Simulation summary

| Compound | System | Method | Remark | Result |
|---|---|---|---|---|
| polar orthorhombic (Pca21) ZrO2 with Y on 12.5% of the cation sites and Nb on 12.5% of the cation sites | fully relaxed, single Zr24Y4Nb4O64 SQS | LDA | not checked against measurements | average high-frequency dielectric constant ε_∞ 5.59 |
| InP | nitrogen incorporated on the phosphorus sublattice adjacent to a phosphorus vacancy defect, charge +3, Cs symmetry, local vibrational mode: the 2nd highest of 3 | r2SCAN | - | harmonic frequency ω 436 cm-1; harmonic vibrational frequency (64-site supercell, single k-point) 436 cm-1; harmonic wavenumber after ¹⁴N → ¹⁵N isotopic substitution at the defect N atom 422 cm-1 |